compound  symmetry  system  theory  result
MgZr2N  No. 160  -  PET-OMat-S (machine-learned potential)  ΔH_f -0.9 eV atom⁻¹
SiAsS  No. 2  uniaxial strain ∥ [100]: -1.2%  rVV10  calculated E_g (direct) 1.617 eV
SrLaIr4Ge4  No. 65  -  PBEsol  ΔH_f -0.7 eV atom⁻¹
RuCoPbO6  No. 149  external pressure of 6 GPa  PBEsol  net magnetic moment μ 0.1 Bohr magnetons per atom